Na3TeO3F3 [R3] by r2SCAN -> frequency of the lowest Γ-point optical mode (negative values denote imaginary frequencies) 132.8 cm-1, average electronic part of the relative permittivity 2.359, static refractive index n(0) averaged over directions 1.536, birefringence n∥ − n⊥ relative to the optic axis -0.019
intermetallic VIr2Rh [#123], +2% biaxial strain in the (110) plane, other dimensions held by r2SCAN (remark: doubtful) -> frequency of the lowest Γ-point optical mode (negative values denote imaginary frequencies) 59.60 cm-1
intermetallic TiZn2Al [#123] by PET-OMAD-S (machine-learned potential) -> compression modulus 97 GPa
ordered Mg0.8Zn0.2O [#166], +0.8% biaxial strain in the (0001) plane by PBEsol (remark: without LO-TO splitting) -> ω_max(Γ) 656 cm-1
intermetallic Sr2PdAl2Ga [#187] by rSCAN (remark: doubtful: it includes the strain energy of another functional's geometry) -> formation energy from the elements -0.52 eV/atom
molybdenum hafnium carbide (MoHf2C3) [#156] by r2SCAN (remark: without LO-TO splitting) -> ω_max(Γ) 692 cm-1
niobium diarsenide [#12], +3% biaxial strain in the (100) plane, other dimensions held by HISS+SOC -> E_strain 32.48 meV per atom, average in-plane stress (tensile positive) 9.093 GPa
intermetallic WPt [#51], on the lattice of VPt by WC (remark: doubtful: the average over energy may be far from the value at the Fermi level itself, and can even change the other way) -> electronic DOS in a window of about ±0.2 eV centered on the Fermi energy 0.605 states/eV per atom
AlB5N6 [P3m1], +2.25% biaxial strain in the (0001) plane by PBEsol (remark: without LO-TO splitting) -> ω_max(Γ) 1233 cm-1
ordered In0.5Ga0.5Te [#140], -1.5% uniaxial strain along [100], other dimensions held by Hartree-Fock+SOC -> E_strain 0.619 meV per atom, uniaxial stress (+ tensile, − compressive) -0.356 GPa
Zr2VC2N [#164] by PBEsol (remark: without LO-TO splitting) -> ω_max(Γ) 656 cm-1
La2Ru3Pt [R-3m], on the lattice of La2Ru3Co by PBEsol -> nearest-neighbor distance averaged over all atoms 2.799 Å, mean distance between the platinum site and the 6 closest atoms 2.658 Å
intermetallic Nb10MnRe [#139] by HSE06 -> electronic DOS in a window of about ±0.4 eV centered on the Fermi energy 0.775 states/eV per atom
RuW2N3 [R32] by PET-MAD-S 1.6 (machine-learned potential) -> frequency of the lowest Γ-point optical mode (negative values denote imaginary frequencies) -264.7 cm-1
SrGa2S4 [I422] by HSE06 -> ρ 3.522 g/cm3, nearest-neighbor distance averaged over all atoms 2.415 Å, lattice parameter a 7.479 Å, unit-cell parameter c 5.990 Å, average distance from Ga to its 4 nearest neighbors 2.289 Å
Ta2S5 [C2/c] by r2SCAN -> lattice parameter a 15.18 Å, b 6.233 Å, unit-cell parameter c 6.721 Å, ρ 5.666 g/cm3, nearest-neighbor distance averaged over all atoms 2.299 Å, angle β between the conventional lattice vectors a and c 105.7 degrees
potassium sodium niobium oxide (K2NaNbO4) [#82] by PBEsol -> effective mass of electrons 0.64 mₑ
Hg2BeSSe2 [#156] by r2SCAN -> volume per atom 24.0 Å³ per atom
SnSiSe3 [#148] by r2SCAN (remark: doubtful: it relaxed to a cell whose proportions differ from the given one's by over 8%) -> compression modulus 23 GPa
sodium gallium hydride [#63] by optB88-vdW -> formation energy from the elements -0.15 eV/atom
scandium oxide (Sc2O) [#129] by PBEsol (remark: without LO-TO splitting) -> ω_max(Γ) 427 cm-1
rubidium zinc arsenide (RbZnAs) [#187] by r2SCAN -> volume per atom 28.4 Å³ per atom
Sc6As3TeSe2 [C2/m] by PBEsol -> electronic DOS in a window of about ±0.4 eV centered on the Fermi energy 0.425 states/eV per atom, GH 53.63 GPa, Young's modulus (Voigt–Reuss–Hill average) 133.1 GPa, frequency of the highest optical mode at Γ in the computed cell 282.1 cm-1, Sc2AsSe–Sc2AsTe mixing energy (R-3m endmembers as reference) 12.63 meV per atom, ν_VRH 0.241
ordered InP0.8Sb0.2 [#82] by PBEsol -> effective mass of electrons 0.03 mₑ
WMo2 [P-1], -3% biaxial strain in the (010) plane by PBEsol (remark: without LO-TO splitting) -> ω_max(Γ) 281 cm-1
KMnSe2 [I-4m2] by BEEF-vdW -> net magnetization 1.00 μ_B/atom
intermetallic Sr2Ag [#58] by AM05 (remark: without LO-TO splitting) -> ω_max(Γ) 145 cm-1
ordered Mg0.5Cd0.5SnP2 [#82] by LDA -> harmonic mean of the directional hole effective masses 0.200 mₑ
LiThNTe [#166] by optB88-vdW -> harmonic mean of the directional hole effective masses 0.614 mₑ
ScInSb2Te6 [Imm2] by PBEsol -> formation energy from the elements -0.30 eV/atom
ordered Ga0.4Al0.6P0.4Sb0.6 [#160] by PBEsol -> compression modulus 63 GPa
CdSc2SeTe3 [#1] by vdW-DF2 -> volume per atom 38.4 Å³ per atom